Computed values

At the PBE+D3(BJ) level, SnGeS2Se2 (Cm) shows a volume of 22.5 Å³ per atom.
According to PET-OMat-S (machine-learned potential), MnTaO4 (C2/m) has a volume of 13.3 Å³ per atom.
According to DFT-PBE, CdZnSSe (P3m1) has a volume of 24.8 Å³ per atom.
At the DFT (LDA) level, 2H-WTe2 (P63/mmc) shows a volume of 24.3 Å³ per atom.